According to PBEsol+DMFT, Co6 Mn1 Mo1 [P6̄m2, #187] has a calculated VBM–CBM gap of 0.00 eV.

At the r2SCAN+rVV10 level, Hf1 Mo1 Nb1 S6 [R3, #146] (remark: not the ground state; doubtful) shows a lowest optical-branch frequency at the BZ center (negative for an imaginary mode) of -29.86 cm⁻¹.

According to DFT-r2SCAN, Ta2AlWN2 [P21/m] has a density ρ of 13.47 g/cm^3, an average distance from each atom to its closest neighbor of 2.225 Å, a unit-cell edge length a of 5.939 Å, a lattice constant b of 3.098 Å, a c-axis lattice parameter of 8.048 Å and a conventional-cell β of 90.36 °.

According to PET-MAD-S 1.6 (machine-learned potential), Cu1 In1 La1 [P6₃/mmc, #194] has a lowest optical-branch frequency at the BZ center (negative for an imaginary mode) of -38.15 cm⁻¹.